DFT results

Formula	Symmetry	System	Method	Remark	Result
Pd3Ga7	Im-3m	r2SCAN structure	LAK + Boltzmann transport with a constant mean free path	the same calculation in r2SCAN missed its lab check; the mean Hall coefficient's sign depends on the scattering that is assumed	ordinary Hall coefficient for ωcτ ≪ 1 at 295 K (RH < 0 for electrons) 2.54 ×10⁻¹⁰ m³/C
LaIrGe	I41md	r2SCAN structure	HSE06 + Boltzmann transport with a constant mean free path	the same calculation in r2SCAN missed its lab check	low-field Hall coefficient R0 for H ∥ a at T = 295 K 2.51 ×10⁻¹⁰ m³/C; weak-field ordinary Hall constant at 295 K for a c-axis field (positive if hole-like) -4.04 ×10⁻¹⁰ m³/C; direction-averaged ordinary low-field Hall coefficient RH at 295 K (negative for electrons) 0.327 ×10⁻¹⁰ m³/C
Pu2C3-type yttrium sesquicarbide	-	r2SCAN structure	r2SCAN + SOC + Boltzmann transport with a constant relaxation time	the same calculation in r2SCAN missed its lab check on Hall coefficients for a constant mean free path	ordinary Hall coefficient for ωcτ ≪ 1 at 295 K (RH < 0 for electrons) 19.0 ×10⁻¹⁰ m³/C
Sc3OsC4	C2/m	r2SCAN structure, axes b < c < a	r2SCAN + SOC + Boltzmann transport with a constant relaxation time	the same calculation in r2SCAN missed its lab check on Hall coefficients for a constant mean free path; may not be converged; so anisotropic that a polycrystal's value can lie far from the mean	direction-averaged ordinary low-field Hall coefficient RH at 295 K (negative for electrons) 6.73 ×10⁻¹⁰ m³/C
δ-YH2	Fm-3m	-	PBEsol + Boltzmann transport with electron-phonon scattering	the same calculation in r2SCAN missed its lab check on Hall coefficients for a constant mean free path	ordinary Hall coefficient for ωcτ ≪ 1 at 295 K (RH < 0 for electrons) 0.141 ×10⁻¹⁰ m³/C; phonon-limited μH(295 K) 1.1 cm²/(V s)
TiP-type HfAs	-	r2SCAN structure	r2SCAN + Boltzmann transport with a constant mean free path	this method missed its lab check	low-field Hall coefficient R0 for H ∥ a at T = 295 K -12.8 ×10⁻¹⁰ m³/C; weak-field ordinary Hall constant at 295 K for a c-axis field (positive if hole-like) -6.87 ×10⁻¹⁰ m³/C; direction-averaged ordinary low-field Hall coefficient RH at 295 K (negative for electrons) -10.8 ×10⁻¹⁰ m³/C
orthorhombic osmium diboride	Pmmn	r2SCAN structure, axes a < c < b	PBEsol + Boltzmann transport with a constant relaxation time	the same calculation in r2SCAN missed its lab check on Hall coefficients for a constant mean free path; the mean Hall coefficient's sign depends on the scattering that is assumed	low-field Hall coefficient R0 for H ∥ a at T = 295 K 0.680 ×10⁻¹⁰ m³/C; 295 K ordinary Hall coeff. (low field, B along b, − for electrons, + for holes) 0.154 ×10⁻¹⁰ m³/C; weak-field ordinary Hall constant at 295 K for a c-axis field (positive if hole-like) 3.59 ×10⁻¹⁰ m³/C; direction-averaged ordinary low-field Hall coefficient RH at 295 K (negative for electrons) 1.47 ×10⁻¹⁰ m³/C
NaTl-type LiCd	-	r2SCAN structure	r2SCAN + Boltzmann transport with a constant relaxation time	this method missed its lab check on Hall coefficients for a constant mean free path	ordinary Hall coefficient for ωcτ ≪ 1 at 295 K (RH < 0 for electrons) 1.17 ×10⁻¹⁰ m³/C
YNiGe2	Cmcm	r2SCAN structure, axes a < c < b	r2SCAN + SOC + Boltzmann transport with a constant mean free path	the same calculation in r2SCAN missed its lab check; a component's sign depends on the scattering that is assumed	low-field Hall coefficient R0 for H ∥ a at T = 295 K 5.46 ×10⁻¹⁰ m³/C; 295 K ordinary Hall coeff. (low field, B along b, − for electrons, + for holes) 2.21 ×10⁻¹⁰ m³/C; weak-field ordinary Hall constant at 295 K for a c-axis field (positive if hole-like) -0.111 ×10⁻¹⁰ m³/C; direction-averaged ordinary low-field Hall coefficient RH at 295 K (negative for electrons) 2.52 ×10⁻¹⁰ m³/C
CaTl3	Pm-3m	r2SCAN structure	r2SCAN + Boltzmann transport with a constant mean free path	this method missed its lab check; the bands' parts of the mean Hall coefficient nearly cancel, so unequal scattering could change even its sign	ordinary Hall coefficient for ωcτ ≪ 1 at 295 K (RH < 0 for electrons) -1.35 ×10⁻¹⁰ m³/C
Pd5HgAs	P4/mmm	r2SCAN structure	HSE06 + Boltzmann transport with a constant mean free path	the same calculation in r2SCAN missed its lab check; a component's sign depends on the scattering that is assumed	low-field Hall coefficient R0 for H ∥ a at T = 295 K 3.02 ×10⁻¹⁰ m³/C; weak-field ordinary Hall constant at 295 K for a c-axis field (positive if hole-like) 1.36 ×10⁻¹⁰ m³/C; direction-averaged ordinary low-field Hall coefficient RH at 295 K (negative for electrons) 2.47 ×10⁻¹⁰ m³/C
BaHg2Tl2	P42/mnm	r2SCAN structure	LAK + Boltzmann transport with a constant mean free path	the same calculation in r2SCAN missed its lab check; the mean Hall coefficient's sign depends on the scattering that is assumed	low-field Hall coefficient R0 for H ∥ a at T = 295 K -1.79 ×10⁻¹⁰ m³/C; weak-field ordinary Hall constant at 295 K for a c-axis field (positive if hole-like) 7.88 ×10⁻¹⁰ m³/C; direction-averaged ordinary low-field Hall coefficient RH at 295 K (negative for electrons) 1.44 ×10⁻¹⁰ m³/C
CaAuSn	Imm2	r2SCAN structure, axes a < b < c	HSE06 + Boltzmann transport with a constant mean free path	the same calculation in r2SCAN missed its lab check; a component's sign depends on the scattering that is assumed; so anisotropic that a polycrystal's value can lie far from the mean	low-field Hall coefficient R0 for H ∥ a at T = 295 K -5.85 ×10⁻¹⁰ m³/C; 295 K ordinary Hall coeff. (low field, B along b, − for electrons, + for holes) 16.8 ×10⁻¹⁰ m³/C; weak-field ordinary Hall constant at 295 K for a c-axis field (positive if hole-like) -8.55 ×10⁻¹⁰ m³/C; direction-averaged ordinary low-field Hall coefficient RH at 295 K (negative for electrons) 0.807 ×10⁻¹⁰ m³/C
Nb2Be17	R-3m	r2SCAN structure	PBEsol + Boltzmann transport with a constant mean free path	the same calculation in r2SCAN missed its lab check	low-field Hall coefficient R0 for H ∥ a at T = 295 K 4.21 ×10⁻¹⁰ m³/C; weak-field ordinary Hall constant at 295 K for a c-axis field (positive if hole-like) 0.679 ×10⁻¹⁰ m³/C; direction-averaged ordinary low-field Hall coefficient RH at 295 K (negative for electrons) 3.03 ×10⁻¹⁰ m³/C
BaMg2Si2	I4/mmm	r2SCAN structure	HSE06 + Boltzmann transport with a constant mean free path	the same calculation in r2SCAN missed its lab check	low-field Hall coefficient R0 for H ∥ a at T = 295 K 37.8 ×10⁻¹⁰ m³/C; weak-field ordinary Hall constant at 295 K for a c-axis field (positive if hole-like) -16.8 ×10⁻¹⁰ m³/C; direction-averaged ordinary low-field Hall coefficient RH at 295 K (negative for electrons) 19.6 ×10⁻¹⁰ m³/C
LuCuAs2	P4/nmm	r2SCAN structure	r2SCAN + Boltzmann transport with a constant mean free path	this method missed its lab check; the mean Hall coefficient's sign depends on the scattering that is assumed; the bands' parts of the mean Hall coefficient nearly cancel, so unequal scattering could change even its sign; so anisotropic that a polycrystal's value can lie far from the mean	low-field Hall coefficient R0 for H ∥ a at T = 295 K -0.769 ×10⁻¹⁰ m³/C; weak-field ordinary Hall constant at 295 K for a c-axis field (positive if hole-like) 2.24 ×10⁻¹⁰ m³/C; direction-averaged ordinary low-field Hall coefficient RH at 295 K (negative for electrons) 0.234 ×10⁻¹⁰ m³/C